Within RPBE, a H interstitial ($\mathrm{H_{i}}$) in Co (space group P6$_{3}$/mmc, no. 194) (ferromagnetic, most stable site, H next to 6 Co) (remark: rough, from a coarse k-mesh) is found to have a relaxation volume of 1.8 Å³.
Within HSE06, Ti incorporated on the Zr sublattice (TiZr) in monoclinic ZrO$_{2}$ (space group P2$_{1}$/c, no. 14) (in its lowest form at each charge) (remark: not checked against measurements) is found to have a relaxation volume (charge -1, Fermi level at the valence band top) of -2.3 Å³ and a relaxation volume (charge -1, Fermi level at the conduction band bottom) of -1.8 Å³.
Within DD-r²SCAN, the vacancy–O complex (VGa–OP) in cubic GaP (in its lowest form at each charge) (remark: not checked against measurements) is found to have a relaxation volume (charge -2, Fermi level at the valence band top) of -24.0 Å³, a relaxation volume (charge -2, Fermi level at the conduction band bottom) of -18.3 Å³, a slope of the formation energy with tensile biaxial strain in the (001) plane (charge -2, Fermi level at the valence band top) of 156 meV/%, a slope of the formation energy with tensile strain under uniaxial stress along [110] (charge -2, Fermi level at the valence band top, minimum over orientations) of 50 meV/% and a slope of the formation energy with tensile strain under uniaxial stress along [110] (charge -2, Fermi level at the valence band top, maximum over orientations) of 102 meV/%.
Within HSE06, Ge on Al's site next to a vacancy of N in wurtzite AlN (space group P63mc) (in its lowest form at each charge) (remark: not checked against measurements) is found to have a relaxation volume (charge +1, Fermi level at the valence band top) of 0.9 Å³, a relaxation volume (charge +1, Fermi level at the conduction band bottom) of 7.9 Å³, a slope of the formation energy with tensile biaxial strain in the (001) plane (charge +1, Fermi level at the valence band top) of 69 meV/%, a slope of the formation energy with tensile strain under uniaxial stress along [100] (charge +1, Fermi level at the valence band top, minimum over orientations) of 2 meV/% and a slope of the formation energy with tensile strain under uniaxial stress along [100] (charge +1, Fermi level at the valence band top, maximum over orientations) of 69 meV/%.
Within PBEsol, interstitial Ge in cubic Y2O3 (space group Ia-3) (in the lowest form on its migration path) (remark: a rival form or path lies close; not checked against measurements) is found to have a relaxation volume (charge 0) of 17.6 Å³.
Sb incorporated on the La sublattice (SbLa) in hexagonal La$_{2}$O$_{3}$ (in its lowest form at each charge) was studied in HSE06 (remark: not checked against measurements), where its relaxation volume (charge +2, Fermi level at the valence band top) equals 1.6 Å³, its relaxation volume (charge +2, Fermi level at the conduction band bottom) equals 3.2 Å³, its slope of the formation energy with tensile biaxial strain in the (001) plane (charge +2, Fermi level at the valence band top) equals 144 meV/%, its slope of the formation energy with tensile strain under uniaxial stress along [100] (charge +2, Fermi level at the valence band top, minimum over orientations) equals 20 meV/% and its slope of the formation energy with tensile strain under uniaxial stress along [100] (charge +2, Fermi level at the valence band top, maximum over orientations) equals 27 meV/%.
The Ti–F complex (TiHf–FO) in polar orthorhombic HfO$_{2}$ (space group Pca2$_{1}$, no. 29) (in its lowest form at each charge) was studied in r²SCAN (remark: not checked against measurements), where its relaxation volume (charge -1, Fermi level at the valence band top) equals 2.3 Å³ and its relaxation volume (charge -1, Fermi level at the conduction band bottom) equals 0.5 Å³.
Within DD-r²SCAN, a vacancy of Ga next to a vacancy of N in wurtzite GaN (space group P63mc) (in its lowest form at each charge) (remark: not checked against measurements) is found to have a relaxation volume (charge -2, Fermi level at the valence band top) of -2.1 Å³, a relaxation volume (charge -2, Fermi level at the conduction band bottom) of -14.1 Å³, a slope of the formation energy with tensile biaxial strain in the (001) plane (charge -2, Fermi level at the valence band top) of 123 meV/% and a slope of the formation energy with tensile strain under uniaxial stress along [100] (charge -2, Fermi level at the valence band top) of 41 meV/%.